Calculated properties

| formula | case | functional | result |
|---|---|---|---|
| [MnF6]3- (solvent: water) | octahedron, 2S+1 = 5 | B3LYP-D4/C-PCM with 12 explicit outer waters | average bond distance r(Mn–F) 1.977 angstrom; total number of HBs donated to the outer solvating waters 0.00; no. of H-bonds accepted from outer H₂O 10 |
| aqueous [MnF3(OH)(H2O)2]²⁻ ion | octahedral sextet, five unpaired electrons | B3LYP-D4/C-PCM with 12 explicit outer waters | average bond distance r(Mn–F) 2.124 angstrom; average Mn–OH bond length 2.120 angstrom; mean Mn–O(aqua) distance 2.400 angstrom; total number of HBs donated to the outer solvating waters 4; no. of H-bonds accepted from outer H₂O 11 |